Computed values

At the DFT-r2SCAN level, Ge at the Al position in Ir3RhAl4 [I4/mmm] (1 in 16) shows a lattice constant a of 4.237 Å, a lattice constant c of 11.96 Å, a mean distance from the doped site to its 8 nearest neighbours of 2.582 Å and a change in volume per atom of 0.410 %. At the DFT-r2SCAN level, a (100) slab of Pd4AuSn [C2/m] (12.5 Å film) shows a work function of 4.41 eV. At the DFT-HSE06 level, As at the Te position (site 1 of 2) in Ge6S3SeTe2 [P1] (1 in 4) (remark: doubtful: it includes the strain energy of another functional's geometry) shows a substitution energy of 0.50 eV. At the PET-OMAD-S (machine-learned potential) level, WPt3Cu2 [P4/mmm] shows a volume of 13.9 Å³/atom. At the optPBE-vdW level, a (11-20) slab of Ta3W2Mo [P3m1] (9.1 Å film) (remark: doubtful) shows a density of states within about 0.2 eV of the Fermi level of 0.804 states/eV per atom. At the PET-OMat-S+D3(BJ) (machine-learned potential) level, Ru at the Ta position in M-yttrium tantalate (1 in 4) shows a substitution energy of 7.87 eV. According to PET-OMat-S (machine-learned potential), CaMnRhP2 [I-4m2] has a lowest optical phonon at the zone centre (negative if imaginary) of 171.1 cm⁻¹. According to DFT-r2SCAN, the (001) surface of Ca3Ga4Si2 [C2/m] (16.5 Å film) has a work function of 3.79 eV. At the DFT-PBEsol level, a (100) slab of Hf2Si (dihafnium silicide) [I4/mcm] (6.5 Å film) shows a calculated band gap of 0.00 eV. According to PBEsol0+SOC, a neutral Se-on-S antisite (site 1 of 2) in Ge5S2Se2Te [R3m] (40-atom cell) has a calculated widest gap near the Fermi level of 0.802 eV and a calculated gap between filled and empty levels of 0.802 eV. According to DFT-HSE06, a (001) slab of CuBiO3 [P21/c] (12.6 Å film) has a calculated smallest direct gap of 2.008 eV. According to DFT (LDA), Ta2W2C3Si [C2/m] has a density of states within about 0.2 eV of the Fermi level of 0.391 states/eV per atom.